Simulation summary

1. Sr2CoVO6 (P4/mmm), P = 8 GPa: PBEsol density of states within about 0.2 eV of the Fermi energy 0.401 states/eV per atom, spin polarisation near the Fermi level -61.80 %
2. rock salt NbN, P = 10 GPa: WC density of states within about 0.2 eV of the Fermi energy 0.433 states/eV per atom, average Fermi velocity 8.986 10⁵ m/s
3. GeBiGaTe4 (R3m), biaxial ε_∥ = -1%, (0001) plane: LDA density of states within about 0.2 eV of the Fermi energy 0.296 states/eV per atom
4. CuGaSSe (P3m1), biaxial ε_∥ = -0.5%, (11-20) plane: PBE density of states within about 0.2 eV of the Fermi energy 0.258 states/eV per atom, average Fermi velocity 2.395 10⁵ m/s, energy relative to the unstrained structure 0.349 meV/atom, direction-averaged in-plane stress σ_ip (positive for tension) -0.480 GPa
5. Ga3NPAs (P3m1): LDA density of states within about 0.2 eV of the Fermi energy 0.083 states/eV per atom
6. Si2CGe (R3m): PBE+SOC density of states within about 0.2 eV of the Fermi energy 0.231 states/eV per atom, average Fermi velocity 7.953 10⁵ m/s
7. ZrNbO4 (P4/mmm): PBE density of states within about 0.2 eV of the Fermi energy 0.726 states/eV per atom
8. TaSnS2Se2, sheet, -1.6% biaxial strain in its plane: revPBE density of states within about 0.2 eV of the Fermi energy 0.381 states/eV per atom
9. CoNiGeSi (Pmc21), uniaxially strained by +3% along [100]: LDA density of states within about 0.2 eV of the Fermi energy 0.331 states/eV per atom
10. ZrTi2N3 (P-3m1), biaxial ε_∥ = +3%, (0001) plane: PBEsol density of states within about 0.2 eV of the Fermi energy 0.379 states/eV per atom, energy relative to the unstrained structure 26.38 meV/atom, direction-averaged in-plane stress σ_ip (positive for tension) 13.64 GPa
11. RhCuAl4 (I422), uniaxially strained by +1% along [001]: PBE (remark: doubtful: the k-mesh, or the interpolation on it, may be too coarse) density of states within about 0.2 eV of the Fermi energy 0.381 states/eV per atom
12. ordered Ta0.5Nb0.5Ru (P4/mmm), biaxial ε_∥ = +2.25%, (001) plane: r2SCAN density of states within about 0.2 eV of the Fermi energy 0.922 states/eV per atom
13. YHf2Ta (Pmm2), biaxial ε_∥ = -0.8%, (001) plane: LDA density of states within about 0.2 eV of the Fermi energy 1.034 states/eV per atom
14. WTiSi2 (Pmc21), biaxial ε_∥ = +3%, (001) plane: LDA density of states within about 0.2 eV of the Fermi energy 0.709 states/eV per atom
15. ordered Zr0.5Hf0.5N (P4/mmm): WC density of states within about 0.2 eV of the Fermi energy 0.318 states/eV per atom, average Fermi velocity 9.874 10⁵ m/s
16. VSSe (P-6m2): r²SCAN+rVV10 density of states within about 0.2 eV of the Fermi energy 0.241 states/eV per atom, spin polarisation near the Fermi level -27.07 %, maximum spin magnetic moment on a single atom 1.029 μB